Calculations on the reaction Si-O + HF → Si-F + H-O of one molecule with one Si-O bond in porous carbon-doped oxide (SiCOH) with a methyl-to-silicon ratio of 2:3 (Si$_{27}$C$_{18}$O$_{45}$H$_{54}$ supercell) (before reaction, with the molecule sitting by one 1.64 Å bond chosen for a low TS, where the attacked Si has bonds to 3 O and 1 C, and the leaving O to 2 Si with a bond angle of 128°) with r²SCAN+rVV10 (remark: the glass is a bond-switching model) yield a leaving-group distance d(Si–O_lg) at the attacked Si of 1.68 Å, a distance of the molecule's fluorine atom from the attacked silicon atom of 3.33 Å, a distance of the transferred hydrogen atom from the molecule's fluorine atom of 0.96 Å and a distance between the leaving O and the transferred H of 1.62 Å.